Calculated properties

At the HSE06@PBE level, Na3SbO4 (I-43m) shows a computed VBM–CBM gap of 4.0 eV.
According to PBE, CdCo3O4 (P3m1) (remark: not the ground state) has a formation energy per atom of -0.7 eV per atom.